Simulation summary

InAl2B2As5(11-20) slab (R3m), 3.8 Å film by r²SCAN+D3(BJ) => computed band gap 1.72 eV
LaPtAl(0 0 1) slab (Pnma), 15.6 Å film by HSE (remark: doubtful: it includes the strain energy of another functional's geometry) => surface energy 1.34 J/m²
TaV3Te8 (P-6m2), neutral Te vacancy (site 2 of 4), 36-atom cell by r²SCAN+D3(BJ) => density of states within about 0.4 eV of the Fermi level 0.418 states/eV per atom, spin polarisation near the Fermi level 46.50 %, net spin moment of the cell 9.509 μB, largest spin moment on one atom 1.421 μB
BeAg2GeS4 (I-4) by BEEF-vdW (remark: doubtful: it includes the strain energy of another functional's geometry) => formation energy -0.48 eV per atom
MgAgCu2, (100) film, about 10 Å thick ({110} on the underlying tetragonal axes) by GGA-PBEsol => lattice constant a 3.848 Å, lattice constant b 7.681 Å, mean distance to the nearest neighbour 2.627 Å, height between the outermost atoms 8.001 Å
Pd3Au2SnAs2 (Cm) by HSE => density of states within about 0.4 eV of the Fermi level 0.294 states/eV per atom
CoPdSb2 (P-3m1), neutral Pd vacancy, 36-atom cell by r²SCAN => density of states within about 0.4 eV of the Fermi level 0.580 states/eV per atom
TaCo8 (I4/mmm), (110) surface, 10.6 Å film by DFT-LDA (remark: doubtful: it includes the strain energy of another functional's geometry) => surface energy 3.60 J/m²
ordered Cd0.6Zn0.4S(1 0 0) slab (C2), 13.4 Å film by r²SCAN+D4 => electron affinity 4.76 eV
Hg3S2Se(0 1 0) slab (Cmc21), 10.9 Å film by GGA-PBEsol => surface energy 0.20 J/m²
Nb7C3N4 (P-6m2), P substituting for N (site 2 of 2), 25% P by WC => density of states within about 0.4 eV of the Fermi level 0.504 states/eV per atom
Mg6TeSe5 (C2/m) by GGA-PBEsol => volume 21.2 Å³ per atom
YBiO2F2 (P-4m2), neutral Bi vacancy, 24-atom cell, from the pure elements by HSE (remark: doubtful: it includes the strain energy of another functional's geometry) => formation energy 4.00 eV
CuGaSn3O8 (Cm) by GGA-PBEsol => lattice constant a 9.505 Å, lattice constant b 6.192 Å, lattice constant c 5.425 Å
Mg2Au3Ag3 (Immm) by r²SCAN+D4 => volume 17.3 Å³ per atom
NbPd3 (P63/mmc) by GGA-PBEsol => elastic constant C33 377.2 GPa, elastic constant C44 66.10 GPa, Poisson's ratio (Hill average) 0.318, longitudinal speed of sound in a polycrystal 5.534 km/s, transverse speed of sound in a polycrystal 2.856 km/s, elastic Debye temperature 386.1 K
CrRh3 (Pm-3m), (111) surface, 8.6 Å film by DFT-LDA => net magnetic moment 0.40 μB per atom
V4In2CN(10-10) slab (P-3m1), 12.9 Å film by GGA-PBEsol => surface energy 2.40 J/m²
PuRuB4 (Cmmm) by r²SCAN-L (remark: not the ground state; doubtful: it includes the strain energy of another functional's geometry) => formation energy -0.58 eV per atom
Mn4IrCoSi2 (P-4m2), substitutional Fe on the Ir site, 1 in 4 by PET-OMat-S (machine-learned potential) => substitution energy 0.21 eV
La3InO3 (C2/m), neutral C interstitial, 28-atom cell, from the pure elements by rev-vdW-DF2 (remark: doubtful: it includes the strain energy of another functional's geometry) => formation energy 1.50 eV
Ba2As (Pnma), substitutional Si on the As site, 1 in 8 by HISS => density of states within about 0.4 eV of the Fermi level 0.589 states/eV per atom
SrAuBi (F-43m), neutral Sr vacancy, 24-atom cell by r²SCAN => largest shift of a host atom 0.699 Å
V3Cr5 (Cmmm), neutral Cr vacancy (site 3 of 3), 32-atom cell by N12 => density of states within about 0.4 eV of the Fermi level 0.944 states/eV per atom
Zr2PtGe2(1 0 0) slab (P4/mbm), 6.5 Å film by HISS => computed smallest direct gap 0.655 eV
Fe5GaP (P4/mmm), neutral Ga-on-P antisite, 28-atom cell, from the pure elements by DFT-LDA (remark: doubtful: it includes the strain energy of another functional's geometry) => formation energy 2.30 eV
V2Ir3Zn (P4/mmm), neutral vanadium vacancy, 24-atom cell by SOGGA => density of states within about 0.4 eV of the Fermi level 0.761 states/eV per atom
CaCr2HfO6 (R3), Mn substituting for Cr (site 1 of 2), 1 in 8 by HSE => computed gap between filled and empty levels 2.470 eV, net spin moment of the cell 1 μB, largest spin moment on one atom 3.450 μB
La3Co2Ni4 (C2/m) by GGA-PBEsol => formation energy -0.17 eV per atom
μ-Ta7Ni6, substitutional W on the Ta site (15-fold site), 1 in 28 by HSE => substitution energy 0.70 eV
cubic Laves phase NbCr2, substitutional Pb on the Nb site, 1 in 8 by GAM => substitution energy 1.94 eV
Zr3RhPd2Al3(10-10) slab (P-62m), 12.4 Å film by r²SCAN => work function 3.71 eV